Computed values

## NiIr₂Zn₃ (Cmmm, #65)
r2SCAN results
average net Bader charge per Ni atom: -0.06 e
average net Bader charge per Ir atom: -0.73 e
average net Bader charge per Zn atom: 0.51 e

## Sb3O4F (Cc)
r2SCAN+rVV10 results
average net Bader charge per Sb atom: 1.99 e
average net Bader charge per O atom: -1.29 e
average net Bader charge per F atom: -0.80 e

## AuCrS2 (R3m)
r2SCAN results
average net Bader charge per Au atom: 0.25 e
average net Bader charge per Cr atom: 1.39 e
average net Bader charge per S atom: -0.82 e

## Li₂MgPt₂O₆ (C2/m, #12)
r2SCAN results
average net Bader charge per Li atom: 0.92 e
average net Bader charge per Mg atom: 1.75 e
average net Bader charge per Pt atom: 1.52 e
average net Bader charge per O atom: -1.10 e

## RbNaTlSb (R3m, #160)
r2SCAN+rVV10 results
average net Bader charge per Rb atom: 0.73 e
average net Bader charge per Na atom: 0.78 e
average net Bader charge per Tl atom: -0.12 e
average net Bader charge per Sb atom: -1.40 e

## Sr8AuAs5 (I-4)
r2SCAN+rVV10 results
average net Bader charge per Sr atom: 1.38 e
average net Bader charge per Au atom: -1.09 e
average net Bader charge per As atom: -1.99 e

## C₁₉H₁₄N₂O₄ (P1̄, #2)
r2SCAN+rVV10 results
average net Bader charge per C atom: 0.27 e
average net Bader charge per H atom: 0.16 e
average net Bader charge per O atom: -1.17 e
average net Bader charge per N atom: -1.31 e

## Ag₃Pd₃Se₈ (R3̄m, #166)
r2SCAN results
average net Bader charge per Ag atom: 0.36 e
average net Bader charge per Pd atom: 0.34 e
average net Bader charge per Se atom: -0.26 e

## K₅Pb₃As₃ (Pnma, #62)
r2SCAN+rVV10 results
average net Bader charge per K atom: 0.76 e
average net Bader charge per Pb atom: -0.03 e
average net Bader charge per As atom: -1.23 e

## SeS (P2₁2₁2₁, #19)
r2SCAN+rVV10 results
average net Bader charge per Se atom: 0.26 e
average net Bader charge per S atom: -0.26 e

## BaCa₂Y₆O₁₂ (P6̄, #174)
r2SCAN results
average net Bader charge per Ba atom: 1.54 e
average net Bader charge per Ca atom: 1.57 e
average net Bader charge per Y atom: 2.18 e
average net Bader charge per O atom: -1.48 e

## TaPd₈ (I4/mmm, #139)
r2SCAN results
average net Bader charge per Ta atom: 1.72 e
average net Bader charge per Pd atom: -0.22 e

## Tl₂U₃WO₁₂ (P1̄, #2)
r2SCAN+U results
average net Bader charge per Tl atom: 0.83 e
average net Bader charge per U atom: 2.96 e
average net Bader charge per W atom: 3.26 e
average net Bader charge per O atom: -1.15 e

## AuSn₂P (R3̄m, #166)
r2SCAN results
average net Bader charge per Au atom: -0.75 e
average net Bader charge per Sn atom: 0.84 e
average net Bader charge per P atom: -0.94 e

## La₂ScAlO₆ (P2₁/c, #14)
r2SCAN results
average net Bader charge per La atom: 2.13 e
average net Bader charge per Sc atom: 2.05 e
average net Bader charge per Al atom: 2.59 e
average net Bader charge per O atom: -1.48 e

## KLaS₂ (R3̄m, #166)
r2SCAN+rVV10 results
average net Bader charge per K atom: 0.81 e
average net Bader charge per La atom: 1.92 e
average net Bader charge per S atom: -1.36 e